DFT results

At the r2SCAN+DMFT at 600 K with a fixed double counting, paramagnetic, with an assumed rate for phonons level, MnCoGe (P63mc) shows a resistivity at 600 K by DMFT of 151 μΩ cm and a paramagnet's Seebeck coefficient at 600 K by DMFT of 19 μV/K.
According to r2SCAN+DMFT at 600 K with a fixed double counting, paramagnetic, with an assumed rate for phonons, RbMn<sub>2</sub>Te<sub>4</sub> (P2/m, #10) has a resistivity at 600 K by DMFT of 297 μΩ cm.
According to r2SCAN+DMFT at 600 K with a fixed double counting, paramagnetic, with an assumed rate for phonons, Mn<sub>3</sub>SnC (Pm-3m, #221) has a resistivity at 600 K by DMFT of 217 μΩ cm and a Seebeck coefficient at 600 K by DMFT of 4.6 μV/K.
According to r2SCAN+DMFT at 600 K with a fixed double counting, paramagnetic, with an assumed rate for phonons, L12 FePt<sub>3</sub> (Pm-3m, #221) (remark: with mostly assumed scattering) has a resistivity at 600 K by DMFT of 44 μΩ cm and a Seebeck coefficient at 600 K by DMFT of 13.8 μV/K.